Calculated properties

With GGA-PBEsol, we obtain for the (010) surface plane of Sr₃Zn₃Ga (P1̄) (11.1 Å slab) a mean nearest-neighbour distance of 2.835 Å, a height difference between the highest and lowest nuclei in the film of 9.042 Å and a smallest interatomic separation of 2.551 Å.
With r²SCAN, we obtain for Sc6MnAs2 (P-62m) an average DOS within approximately ±0.4 eV of the Fermi level of 0.769 states/eV per atom.
Calculations on LuPtAl (Pnma) with GGA-PBEsol yield an average DOS within approximately ±0.4 eV of the Fermi level of 0.469 states/eV per atom.
Calculations on a neutral zinc vacancy (site 2 of 4) in Hg₂Zn₄S₅Se (P3m1) (36-atom cell, μ_i = μ_i(pure element)) with r²SCAN yield an energy of formation of 3.6 eV.
Calculations on the (110) surface plane of Ba₂Hf₃O₈ (C2/m) (17.1 Å slab) with TM (remark: doubtful: the result may have an error that comes from the set-up or the analysis) yield a conduction band minimum below the vacuum level of 3.0 eV.
With WC, we obtain for the (100) surface of AgIn4 (I4/m) (3.4 Å film) a computed bandgap of 0.0 eV.
Calculations on Co₄PdNi₂ (Cm) with GGA-PBEsol yield an average DOS within approximately ±0.4 eV of the Fermi level of 1.173 states/eV per atom, a spin polarisation of the electronic states near the Fermi level of -66.39 % and a maximum site-projected spin moment of 1.754 Bohr magnetons.
Calculations on Mg3Ga (R-3m) with GGA-PBEsol yield a volume per atom of 20 A^3/atom.
Calculations on substitutional tin on the indium site in Au₃In₃Sb (R3̄) (1 out of 12) with GGA-PBEsol yield a lattice constant a of 8.266 Å, a length of lattice vector c of 17.05 Å, an average distance from the impurity site to the 5 nearest atoms of 2.879 Å and a volume change per atom of 0.225 %.
With PBE0@PBE, we obtain for Ba₂HfO₄ (I4/mmm) a computed bandgap of 5.7 eV.
With HSE, we obtain for substitutional gallium on the mercury site (site 2 of 2) in Cd₄Hg₂Se₅Te (P3m1) (1 out of 6) (remark: doubtful) a total magnetization of the cell of 0.000 Bohr magnetons and a maximum site-projected spin moment of 0.000 Bohr magnetons.
With r²SCAN+rVV10, we obtain for the (110) surface plane of RuIr₄Co₃ (P4/mmm) (3.7 Å slab) (remark: doubtful: it includes the strain energy of another functional's geometry) a surface energy γ of 3.1 J/m^2.
Calculations on the (100) surface plane of SrCuZn₃ (Cmcm) (9.0 Å slab) with HSE yield a workfunction of 3.4 eV.
With PBE0, we obtain for substitutional sulfur on the nitrogen site (site 2 of 2) in MgCN₂ (Pnma) (1 out of 16) a computed width of the largest electronic gap close to E_F of 3.144 eV, a computed energy gap between occupied and unoccupied states of 3.144 eV, a total magnetization of the cell of 1 Bohr magnetons and a maximum site-projected spin moment of 0.159 Bohr magnetons.
With GGA-PBEsol, we obtain for the (010) surface plane of Co₂Pt₆Ni (Fmmm) (22.5 Å slab) a workfunction of 5.5 eV.
Calculations on HfTiPt3Ni3 (Fmmm) with GGA-PBEsol yield an excess enthalpy over a mechanical mixture of Pmmm Ti₂Pt₃Ni₃ and Pmmm Hf₂Pt₃Ni₃ of 9.837 meV per atom.
Calculations on Li₂RaSnSe₄ (I4̄2m) with DD-r²SCANH yield a computed bandgap of 3.0 eV.
With PET-OMat-S (machine-learned potential), we obtain for the (110) surface plane of Mn₃FeNi₂ (P4/mmm) (6.0 Å slab) a surface energy γ of 2.0 J/m^2.
Calculations on Zr₂TaMoC₄ (P2/m) with GGA-PBEsol yield a volume per atom of 11 A^3/atom.
With HSE, we obtain for a neutral oxygen vacancy in La₂O (P4/mmm) (24-atom simulation cell, La-rich chemical potentials) (remark: doubtful: it includes the strain energy of another functional's geometry) an energy of formation of 0.6 eV.
Calculations on the (010) surface of LaCrOSe2 (C2/m) (7.7 Å film) with DFT-LDA yield an average DOS within approximately ±0.2 eV of the Fermi level of 0.157 states/eV per atom, a spin polarisation of the electronic states near the Fermi level of 99.96 % and a maximum site-projected spin moment of 3.776 Bohr magnetons.
Calculations on a neutral nitrogen interstitial defect in PdAg (P6̄m2) (supercell size: 36 atoms) with TM yield an average DOS within approximately ±0.4 eV of the Fermi level of 0.466 states/eV per atom.
Calculations on Ta3NbCo8Al4 (Pm-3m) with PBEsol+DMFT yield a long-time d-shell moment in the paramagnet (maximum over sites) of 0.490 Bohr magnetons, a largest instantaneous d-electron local moment of 1.704 Bohr magnetons and a quasiparticle mass enhancement of 1.890.
With mBEEF, we obtain for HfTa₅N₆ (P3̄m1) an average DOS within approximately ±0.4 eV of the Fermi level of 0.300 states/eV per atom.